Computed values

Crystal	Symmetry	Case	Theory	Median mean free path (MFP) of heat-conducting phonons [nm]	Median speed of heat-carrying phonons [km/s]	Median τph (heat carriers) [ps]
orthorhombic Cr2MgS8V2	Imm2, orthorhombic	evaluated at temperature T = 300 K	r2SCAN meta-GGA	21	3.3	6.5